Simulation summary

When MgSe2 (space group C2/m) is calculated with DFT (LDA) (remark: doubtful: it includes the strain energy of another functional's geometry), the energy per atom referenced to the Pnnm structure is 70.35 meV/atom.
We ran B3PW91 on CaCl₂ (space group Pbcn) (remark: doubtful: it includes the strain energy of another functional's geometry) and found that its energy per atom referenced to the Pnnm structure is 0.450 meV/atom.